DFT results

A (1 1 0)-oriented surface of Pt2CoGa in I4/mmm, no. 139 was studied in r²SCAN, where its work function Φ equals 4.6 eV.